Simulation summary

1. Sr4Ag3Ge in Pmm2: r²SCAN elastic constant (C44) 17.8 GPa, elastic constant (C55) 15.8 GPa, elastic constant (C66) 19.9 GPa
2. SrLaMnTiO₆ in P1, triclinic: r2SCAN+U elastic constant (C11) 258 GPa, elastic constant (C12) 113 GPa, elastic constant (C13) 115 GPa, elastic constant (C22) 272 GPa, elastic constant (C23) 113 GPa, elastic constant (C33) 261 GPa
3. Ni₅Ir in P6̄2m, hexagonal: r²SCAN elastic constant (C11) 398 GPa, elastic constant (C12) 184 GPa, elastic constant (C13) 148 GPa, elastic constant (C33) 412 GPa, elastic constant (C44) 66.1 GPa
4. KSbSeS in P1̄, triclinic: r2SCAN+rVV10 elastic constant (C24) -1.3 GPa, elastic constant (C25) -0.7 GPa, elastic constant (C26) 2.7 GPa, elastic constant (C34) -5.6 GPa, elastic constant (C35) -1.2 GPa, elastic constant (C36) 3.7 GPa
5. Mn₂Co₂IrPtGa₂ in P4̄m2, tetragonal: r²SCAN elastic constant (C11) 324 GPa, elastic constant (C12) 77.9 GPa, elastic constant (C13) 162 GPa, elastic constant (C33) 241 GPa, elastic constant (C44) 122 GPa, elastic constant (C66) 36.2 GPa
6. Sc₆Bi₂As in P6̄2m, hexagonal: r²SCAN elastic constant (C11) 144 GPa, elastic constant (C12) 46.9 GPa, elastic constant (C13) 47.5 GPa, elastic constant (C33) 126 GPa, elastic constant (C44) 55.5 GPa
7. ErCrO₃ in Pnma, orthorhombic: r2SCAN+U elastic constant (C44) 92.3 GPa, elastic constant (C55) 126 GPa, elastic constant (C66) 127 GPa
8. Zn2CoTeO6 in C2/c: r2SCAN+U elastic constant (C46) 4.2 GPa
9. Pd₆PtBi₂ in C2/m, monoclinic: r²SCAN elastic constant (C44) 35.1 GPa, elastic constant (C55) 23.3 GPa, elastic constant (C66) 39.1 GPa, elastic constant (C15) 17.9 GPa, elastic constant (C25) -2.0 GPa, elastic constant (C35) -15.9 GPa
10. Mn2P3O10 in P-1: r2SCAN+U elastic constant (C24) 1.3 GPa, elastic constant (C25) 1.9 GPa, elastic constant (C26) 17.1 GPa, elastic constant (C34) 16.3 GPa, elastic constant (C35) 10.0 GPa, elastic constant (C36) 16.6 GPa
11. La3Y2Bi3 in P63/mcm: r2SCAN+rVV10 elastic constant (C11) 101 GPa, elastic constant (C12) 45.3 GPa, elastic constant (C13) 19.5 GPa, elastic constant (C33) 111 GPa, elastic constant (C44) 23.0 GPa
12. InVF₄ in C2/c, monoclinic: r2SCAN+U elastic constant (C11) 66.5 GPa, elastic constant (C12) 17.7 GPa, elastic constant (C13) 24.3 GPa, elastic constant (C22) 56.3 GPa, elastic constant (C23) 27.2 GPa, elastic constant (C33) 49.1 GPa
13. FeRh₅Ga₆ in Immm, orthorhombic: r²SCAN elastic constant (C11) 308 GPa, elastic constant (C12) 150 GPa, elastic constant (C13) 120 GPa, elastic constant (C22) 301 GPa, elastic constant (C23) 149 GPa, elastic constant (C33) 300 GPa
14. ZrCu₂Al₂ in P4/nmm, tetragonal: r²SCAN elastic constant (C11) 185 GPa, elastic constant (C12) 83.5 GPa, elastic constant (C13) 113 GPa, elastic constant (C33) 162 GPa, elastic constant (C44) 60.8 GPa, elastic constant (C66) 74.2 GPa
15. Li₂AgPb in F4̄3m, cubic: r²SCAN elastic constant (C11) 53.0 GPa, elastic constant (C12) 41.0 GPa, elastic constant (C44) 37.3 GPa
16. C₄H₆AgN₃O₃S in P1̄, triclinic: r2SCAN+rVV10 elastic constant (C24) -4.3 GPa, elastic constant (C25) 2.1 GPa, elastic constant (C26) -5.5 GPa, elastic constant (C34) -10.9 GPa, elastic constant (C35) -3.1 GPa, elastic constant (C36) -2.0 GPa